Simulation summary

According to HSEsol, ZrTi2AlB (P4/mmm, tetragonal) has a lowest ω_opt(Γ) (< 0 if imaginary) of 174.5 cm⁻¹.

According to GFN1-xTB (tight binding), Pb7CdTe8 (Pmmm, orthorhombic) has a lowest ω_opt(Γ) (< 0 if imaginary) of 17.50 cm⁻¹.

At the CAM-B3LYP+SOC level, Al3GaSb2Bi2 (Fmm2) (-3% uniaxial strain along [010]) shows a lowest ω_opt(Γ) (< 0 if imaginary) of 64.72 cm⁻¹.

At the r²SCAN+rVV10 level, GeBi2Se4 (R-3m, rhombohedral) (at p = 0.5 GPa) shows a lowest ω_opt(Γ) (< 0 if imaginary) of 23.97 cm⁻¹.